Calculated properties

Task: estimate the DFT (r2SCAN) result for a neutral Zn monovacancy (V_Zn) in monoclinic Y2ZnMnO6 (space group No. 12) (40-atom host supercell).
Answer: calculated widest gap in the density of states around E_F 2.387 eV and calculated HOMO-LUMO gap 0.000 eV

Task: estimate the hybrid DFT (HSE06) result for neutral interstitial H (H_i) in orthorhombic CsGaP (space group No. 71) (30-atom host supercell).
Answer: near-Fermi-level density of states (DOS, window half-width ≈ 0.4 eV) 0.118 states/eV per atom

Task: estimate the WC result for the (001) surface plane of orthorhombic thallium(I) triiodide (TlI3) (space group No. 62) (19.1 Å thick film) (remark: doubtful: it includes the strain energy of another functional's geometry).
Answer: surface formation energy 0.10 J/m^2

Q: What does hybrid DFT (HSE06) give for a thin (110)-oriented layer of lead(IV) oxide (PbO2) (thickness: approx. 9 Å) (remark: doubtful: this k-mesh is coarse for a metal)?
A: The ionization potential is 7.92 eV.

Task: estimate the r²SCAN-L result for the tetragonal Na3BrI2 (110) surface (space group No. 139) (12.6 Å thick film).
Answer: conduction band minimum below the vacuum level 1.77 eV

Task: estimate the hybrid DFT (HSE06) result for the rhombohedral Y2Pt6P (10-11) surface (space group No. 166) (14.0 Å thick film).
Answer: near-Fermi-level density of states (DOS, window half-width ≈ 0.2 eV) 0.297 states/eV per atom

Q: What does hybrid DFT (HSE06) give for the rhombohedral Au2Ni3Sn2 (10-11) surface (space group No. 166) (11.0 Å thick film)?
A: The calculated band gap is 0.00 eV.

Task: estimate the SG4 result for the tetragonal Ag3CuAl3 (110) surface (space group No. 107) (10.5 Å thick film) (remark: doubtful: it includes the strain energy of another functional's geometry).
Answer: surface formation energy 1.13 J/m^2

Task: estimate the DFT (LDA) result for triclinic Cu4Cd2Si2Te7Se (space group No. 1) (remark: doubtful: it includes the strain energy of another functional's geometry).
Answer: mixing energy relative to Cu2CdSiTe4 and Cu2CdSiSe4 in the Aem2 structure 7.543 meV per atom

Q: What does HSE06+D3(BJ) give for Ag substituting for Se in trigonal Se (space group P3121) (3.7% Ag) (remark: doubtful: a missing or small moment may come from starting with too little spin, or none)?
A: The calculated HOMO-LUMO gap is 0.000 eV.

Task: estimate the AM05 result for the tetragonal PbSn4S5 (100) surface (space group No. 79) (4.6 Å thick film) (remark: doubtful: it includes the strain energy of another functional's geometry).
Answer: surface formation energy 0.31 J/m^2

Task: estimate the DFT (r2SCAN) result for a neutral H interstitial in Au8In3 (space group C2/m) (33-atom cell, In-rich).
Answer: ΔE_f 0.91 eV

Q: What does DFT-PBEsol give for N substituting for O (N_O) (next to 1 Hf and 2 V) in orthorhombic V4HfTiO10 (space group No. 38) (on 1 of 30 sublattice sites)?
A: The substitution energy is 2.61 eV.

Q: What does MACE-MPA-0 (machine-learned potential) give for Hf4TaNb3N4 (space group I4mm)?
A: The transverse wave speed c_T in a polycrystalline solid is 2.822 km/s and the Debye characteristic temperature from elastic data is 391.3 K.

Q: What does DFT (r2SCAN) give for TaMo6 (space group R-3)?
A: The near-Fermi-level density of states (DOS, window half-width ≈ 0.2 eV) is 0.483 states/eV per atom.

Q: What does HSE12 give for the tetragonal CdZn4SSe4 (100) surface (space group No. 119) (4.0 Å thick film)?
A: The ionization potential is 6.38 eV.